formula  symmetry  case  method  result
Mg2CdPbF8  No. 139  -  DFT-LDA  energy of formation -3.1 eV per atom
GeSi2C2Sn  No. 156  -  PW91  density of states within about 0.4 eV of the Fermi level 0.133 states/eV per atom
HfSSe  P21/m  Cl substituting for S, 1 in 8  PET-MAD-S 1.6+D3(BJ) (machine-learned potential)  substitution energy -0.5 eV
W2GeSi3  No. 38  (010) surface, film 6.9 angstroms in thickness  GGA-PBE  work function 4.3 eV